Computed values

RhSi4 (P3121) by r²SCAN -> permittivity at 633 nm (ε1) 23, permittivity at 633 nm (ε2) 22
W3Al2Si4 (C2) by r²SCAN -> permittivity at 633 nm (ε1) 20, permittivity at 633 nm (ε2) 14
La2HgC2 (C2/c) by r²SCAN -> permittivity at 633 nm (ε1) -5.1, permittivity at 633 nm (ε2) 11
CaNi2Ge (Pmmn) by r²SCAN -> permittivity at 633 nm (ε1) -1.4, permittivity at 633 nm (ε2) 15
Mg2Pt2Zn3 (C2/m) by r²SCAN -> permittivity at 633 nm (ε1) -1.9, permittivity at 633 nm (ε2) 15
Ti2GaSi (P21/m) by r²SCAN -> permittivity at 633 nm (ε1) 5.2, permittivity at 633 nm (ε2) 21
Ca3CuAl4 (Pmmn) by r²SCAN -> permittivity at 633 nm (ε1) -3.9, permittivity at 633 nm (ε2) 19
Li2PtAl2 (R-3m) by r²SCAN -> permittivity at 633 nm (ε1) -9.0, permittivity at 633 nm (ε2) 7.6
Y8IrIn2 (C2/m) by r²SCAN -> permittivity at 633 nm (ε1) -2.6, permittivity at 633 nm (ε2) 18
Zr6RhGa2 (P-62m) by r²SCAN -> permittivity at 633 nm (ε1) 2.2, permittivity at 633 nm (ε2) 22
Li2TiIr2ZnGa2 (P-4m2) by r²SCAN -> permittivity at 633 nm (ε1) 11, permittivity at 633 nm (ε2) 16
La2Pd3CuGe4 (P-4m2) by r²SCAN -> permittivity at 633 nm (ε1) -2.2, permittivity at 633 nm (ε2) 12